MgIrGe (Pnma) was studied in r2SCAN, where its Vzz at the Mg nucleus equals -1.51 ×10²¹ V/m², its EFG asymmetry (Mg) equals 0.17, its absolute value of the nuclear quadrupole coupling constant of magnesium equals 7.27 MHz, its position of the highest-frequency peak in the magnesium NQR spectrum equals 2.17 MHz, its Vzz at the Ge nucleus equals 10.3 ×10²¹ V/m² and its EFG asymmetry (Ge) equals 0.24.